Calculated properties

WPt in P4/mmm by DFT-r2SCAN => D(E) averaged from about 0.2 eV below to about 0.2 eV above E_F 0.653 states/eV per atom, Fermi-surface average of v_F 4.936 10⁵ m/s
Ga3AlN3P in Cm, -3% uniaxial strain along [001], other dimensions held by DFT-PBEsol => D(E) averaged from about 0.2 eV below to about 0.2 eV above E_F 0.015 states/eV per atom, energy relative to the unstrained structure 9.340 meV/atom, tension-positive uniaxial stress -7.617 GPa
Sn5Se4Te in I-4m2 by DFT-PBEsol => D(E) averaged from about 0.2 eV below to about 0.2 eV above E_F 0.371 states/eV per atom
Ni6GeSi in P4/mmm, -1% biaxial strain in the (001) plane by DFT-PBE (remark: doubtful: the average over energy may be far from the value at the Fermi level itself, and can even change the other way) => D(E) averaged from about 0.2 eV below to about 0.2 eV above E_F 0.463 states/eV per atom
HfZr2Nb2C2N3 in Imm2 by DFT-PBEsol => D(E) averaged from about 0.2 eV below to about 0.2 eV above E_F 0.317 states/eV per atom
WTaAg2 in Imm2, 12 GPa by AM05 (remark: doubtful: the cells may differ in a second way, such as a distortion that only some of them made, so their differences needn't come from the stated change) => D(E) averaged from about 0.2 eV below to about 0.2 eV above E_F 0.808 states/eV per atom, Fermi-surface average of v_F 3.576 10⁵ m/s
TaNb2N3 in Amm2, uniaxial strain ε = +3% along [010] by DFT-PBEsol => D(E) averaged from about 0.2 eV below to about 0.2 eV above E_F 0.079 states/eV per atom, energy relative to the unstrained structure 14.56 meV/atom, tension-positive uniaxial stress 14.63 GPa
ThRh2 in P63/mmc, 3 GPa by r2SCAN+SOC => D(E) averaged from about 0.2 eV below to about 0.2 eV above E_F 0.243 states/eV per atom
AlB2-type HfB2 in P6/mmm, at 8 GPa by PBE+SOC => D(E) averaged from about 0.2 eV below to about 0.2 eV above E_F 0.097 states/eV per atom
PdPtF6 in R-3 by r2SCAN+rVV10 => D(E) averaged from about 0.2 eV below to about 0.2 eV above E_F 1.068 states/eV per atom
In5N2As3 in R3m, uniaxial [0001] strain of +1.6%, laterally clamped by DFT-r2SCAN => D(E) averaged from about 0.2 eV below to about 0.2 eV above E_F 0.132 states/eV per atom
RuNiAl2 in P4/mmm, +1.5% [100]/[001] shear strain by DFT-PBEsol => D(E) averaged from about 0.2 eV below to about 0.2 eV above E_F 0.346 states/eV per atom, Fermi-surface average of v_F 5.351 10⁵ m/s, energy relative to the unstrained structure 1.013 meV/atom, shear component of the stress tensor 1.725 GPa
SrAl2PbO6 in P4/mmm, at 2 GPa by DFT-PBE => D(E) averaged from about 0.2 eV below to about 0.2 eV above E_F 0.612 states/eV per atom
ruthenarsenite (RuAs), uniaxial strain ε = -3% along [001] by DFT-PBEsol => D(E) averaged from about 0.2 eV below to about 0.2 eV above E_F 0.793 states/eV per atom, energy relative to the unstrained structure 5.733 meV/atom, tension-positive uniaxial stress -3.557 GPa
VWSi4 in Cmmm, +1% uniaxial strain along [100] by DFT-PBEsol => D(E) averaged from about 0.2 eV below to about 0.2 eV above E_F 0.329 states/eV per atom, energy relative to the unstrained structure 1.693 meV/atom, tension-positive uniaxial stress 4.257 GPa
MoAg in P-6m2, cell parameters taken from CoAg by TPSS => D(E) averaged from about 0.2 eV below to about 0.2 eV above E_F 0.654 states/eV per atom, Fermi-surface average of v_F 6.330 10⁵ m/s
Ag2In2Si in Cm, 16 GPa by DFT-PBEsol => D(E) averaged from about 0.2 eV below to about 0.2 eV above E_F 0.326 states/eV per atom
Ag3Zn3Ge2 in Pmm2 by WC => D(E) averaged from about 0.2 eV below to about 0.2 eV above E_F 0.331 states/eV per atom
La2NiTiO6 in P4/mmm by DFT (LDA) => D(E) averaged from about 0.2 eV below to about 0.2 eV above E_F 0.201 states/eV per atom
SnGe5Si2 in P3m1, uniaxial strain ε = -0.5% along [0001] by r2SCAN+D3(BJ) => D(E) averaged from about 0.2 eV below to about 0.2 eV above E_F 0.055 states/eV per atom, energy relative to the unstrained structure 0.296 meV/atom, tension-positive uniaxial stress -0.825 GPa
SnReSe4 in P3m1, 4 GPa by DFT (LDA) => D(E) averaged from about 0.2 eV below to about 0.2 eV above E_F 0.590 states/eV per atom, spin polarization near the Fermi level 39.70 %, maximum local spin moment 0.658 μ_B
InGaNSb in R3m, (0001) biaxial strain, ε = +1.6% by DFT-PBEsol => D(E) averaged from about 0.2 eV below to about 0.2 eV above E_F 0.213 states/eV per atom, average in-plane stress (tensile positive) 2.003 GPa
VAlSe3 in R32 by DFT-PBE => D(E) averaged from about 0.2 eV below to about 0.2 eV above E_F 0.530 states/eV per atom, spin polarization near the Fermi level 99.24 %, maximum local spin moment 2.378 μ_B
La2TiFeO6 in P4/mmm by DFT-PBEsol => D(E) averaged from about 0.2 eV below to about 0.2 eV above E_F 0.395 states/eV per atom, spin polarization near the Fermi level -59.54 %
NbSnSe4, free-standing 2D crystal by DFT-PBE => D(E) averaged from about 0.2 eV below to about 0.2 eV above E_F 0.490 states/eV per atom
RuCoNiSi6 in P3m1, uniaxial strain ε = -1% along [11-20] by DFT-PBE => D(E) averaged from about 0.2 eV below to about 0.2 eV above E_F 0.373 states/eV per atom, energy relative to the unstrained structure 0.637 meV/atom, tension-positive uniaxial stress -1.235 GPa
L10 NiFe, (001) in-plane biaxial strain of +2%, no out-of-plane cell relaxation by DFT (LDA) => D(E) averaged from about 0.2 eV below to about 0.2 eV above E_F 0.685 states/eV per atom, Fermi-surface average of v_F 4.147 10⁵ m/s, spin polarization near the Fermi level -39.50 %, maximum local spin moment 2.530 μ_B [experiment: unstrained Fe0.5Ni0.5 (alloy, Fm-3m): ordered moment 2.6 μB (for Fe, neutron diffraction and magnetometry)]
Ti3AlC in Pm-3m by DFT-PBE => D(E) averaged from about 0.2 eV below to about 0.2 eV above E_F 0.605 states/eV per atom, isotropically averaged Drude plasma energy 3.030 eV, ρ × λ (directional average) 16.21 10⁻¹⁶ Ω m²
Hf2TiCN2 in I4mm by LDA (VWN) => D(E) averaged from about 0.2 eV below to about 0.2 eV above E_F 0.320 states/eV per atom
InB4N5 in R3m, cell parameters taken from GaB4N5 by DFT-PBEsol => D(E) averaged from about 0.2 eV below to about 0.2 eV above E_F 0.115 states/eV per atom
BaCaV2O6 in P-6m2 by DFT-r2SCAN (remark: doubtful) => D(E) averaged from about 0.2 eV below to about 0.2 eV above E_F 0.328 states/eV per atom, spin polarization near the Fermi level 53.39 %
GeCSi6 in Pm, -4.5% biaxial strain in the (001) plane by DFT-PBE => D(E) averaged from about 0.2 eV below to about 0.2 eV above E_F 0.166 states/eV per atom, energy relative to the unstrained structure 47.66 meV/atom, average in-plane stress (tensile positive) -8.889 GPa